DFT results

When the reaction NH3* → NH2* + H* on Ru(0001) precovered with 0.6 cymene per nm² (1.59 nm² cell, cymene: p-cymene) is calculated with RPBE//rev-vdW-DF2 (remark: the clean surface's cell may differ in width), the transition-state energy relative to that on the clean surface, both referenced to the gas phase is 0.10 eV. When the reaction Mo((CH3)3CN)2(N(CH3)2)2* → Mo((CH3)3CN)2(N(CH3)2)* + N(CH3)2* on Mo(110) precovered with 3.4 N(CH3)2 per nm² (1.75 nm² cell) is calculated with RPBE//rev-vdW-DF2 (remark: it binds differently on the clean surface), the transition-state energy relative to that on the clean surface, both referenced to the gas phase is 5.99 eV.